Calculated properties

* In3PAs2 [Cm]: BLYP (remark: doubtful: it includes the strain energy of another functional's geometry) energy difference ΔE with respect to the Pm arrangement having 44% dissimilar-atom pairs 1.702 meV/atom